DFT results

At the PET-OMat-S (machine-learned potential) level, an ultrathin sheet of Al2H2OS3 (remark: doubtful: the cell and its end members may not have kept one structure) shows a mixing energy relative to isostructural HAlO2 and HAlS2 sheets of 103.1 meV per atom.